DFT results

Compound	Space group	System	Theory	Remark	Result
4H-SiC	P6_3mc, No. 186	P_C-P_Si pair, 4H polytype, charge +1, spin 1/2, on the hexagonal site of C and the quasi-cubic site of Si, about Cs symmetry, nucleus: C with 4 Si at 1.88 to 1.89 Å, 4.49 Å from the atom with the most spin, mean of 2 alike	r2SCAN on HSE06 geometries	this charge is never the stable one; in a test radical the isotropic part was over 25% off the all-electron value	¹³C Fermi contact term a 18.0 MHz; axial component b of the carbon-13 hyperfine tensor (A∥ = a + 2b) 0.75 MHz
C	Fd-3m, No. 227	B_C-N_C pair, charge -1, spin 1/2, about Cs symmetry, nucleus: C with 4 C at 1.53 to 1.55 Å, 2.36 Å from the atom with the most spin	HSE06 hybrid DFT	-	¹³C Fermi contact term a 32.4 MHz; axial component b of the carbon-13 hyperfine tensor (A∥ = a + 2b) 2.34 MHz; spin density integrated over the atom's Voronoi cell 0.025 electrons; atomic s spin population ρs (PAW sphere) 0.004 electrons; spin-up minus spin-down p occupation in the atom's PAW sphere 0.010 electrons